Simulation summary

gallium telluride (GaTe), sheet by revPBE+D3(BJ) => electron affinity 3.52 eV
In2AlP2As (100) surface in No. 44, 8.3 Å film by RPBE (remark: doubtful: the k-points may have missed a band edge, or a crossing of bands) => calculated band gap 1.54 eV